Computed values

formula	space group	system	method	result
AsTeCl	C2/m, #12	-	rVV10	lattice constant a 13.83 Å; lattice constant b 3.969 Å; lattice constant c 6.801 Å; density 4.688 g/cm³; mean distance to the nearest neighbour 2.786 Å; mean distance from Te to its 3 nearest neighbours 2.796 Å
Ba4PtP	P2/m	+0.5% biaxial strain in the (010) plane	DFT-PBEsol	volume 46.0 Å³ per atom
LiScBaSSe2	Cmcm, #63	biaxially strained by -1% in the (100) plane	GW (G0W0 from r2SCAN)	calculated smallest direct gap 2.828 eV
Cu2Al2SeSTe2	C2	-1.5% uniaxial strain along [010]	DFT-HSE06	calculated smallest direct gap 1.817 eV